Computed values

harmonic transition-state theory on RPBE//rev-vdW-DF2 predicts that the Mo(CH3)Cl* fragmentation step giving MoCl* + CH3* on an Mo(321) slab has a base-10 logarithm of the forward reaction rate constant in s⁻¹ at 200 °C of 11.0, a base-10 logarithm of the forward reaction rate constant in s⁻¹ at 300 °C of 11.3, a base-10 logarithm of the forward reaction rate constant in s⁻¹ at 400 °C of 11.6 and a log10 kb (s⁻¹ per site, unit coverages) at 300 °C of 6.5. harmonic transition-state theory on RPBE//rev-vdW-DF2 gives the reaction Ru(C2H5)Cp(CO)2* + O* → Ru(C2H4)Cp(CO)2* + OH* on Ru(0001) precovered with 7.5 O per nm² (1.59 nm² cell) (remark: an adsorbed state may be short-lived; may be too fast, as any rise to the separated fragments isn't counted) a log10 k_fwd (s⁻¹ per site, unit coverages) at 200 °C of -5.3, a log10 k_fwd (s⁻¹ per site, unit coverages) at 300 °C of -2.1 and a log10 k_fwd (s⁻¹ per site, unit coverages) at 400 °C of 0.2. harmonic transition-state theory on RPBE//rev-vdW-DF2 gives the reaction CH3C(C)CH3* → CH3C(C)CH2* + H* on Ir(111) a base-10 logarithm of the forward reaction rate constant in s⁻¹ at 200 °C of 4.3, a base-10 logarithm of the forward reaction rate constant in s⁻¹ at 300 °C of 5.7, a base-10 logarithm of the forward reaction rate constant in s⁻¹ at 400 °C of 6.8 and a log10 kb (s⁻¹ per site, unit coverages) at 300 °C of 6.4. harmonic transition-state theory on optB88-vdW//rev-vdW-DF2 gives SiH2N(CH3)2* dissociation to N(CH3)2* + SiH2* on Si-terminated TiSi2 (C54) (111) (remark: the same calculation in rev-vdW-DF2 missed its lab check on barriers) a base-10 logarithm of the forward reaction rate constant in s⁻¹ at 200 °C of 6.9, a base-10 logarithm of the forward reaction rate constant in s⁻¹ at 300 °C of 8.2, a base-10 logarithm of the forward reaction rate constant in s⁻¹ at 400 °C of 9.0 and a log10 kb (s⁻¹ per site, unit coverages) at 300 °C of 10.3. harmonic transition-state theory on RPBE//rev-vdW-DF2 gives the surface reaction SiHCl3_ads → SiHCl2_ads + Cl_ads on single-crystal Rh(211) (remark: it probably has a faster way to split; the saddle is mainly another motion than the bond's breaking; further bonds break past the saddle; the reactant is unbound in this method, so this means little) a base-10 logarithm of the forward reaction rate constant in s⁻¹ at 200 °C of 10.5, a base-10 logarithm of the forward reaction rate constant in s⁻¹ at 300 °C of 10.9 and a base-10 logarithm of the forward reaction rate constant in s⁻¹ at 400 °C of 11.2.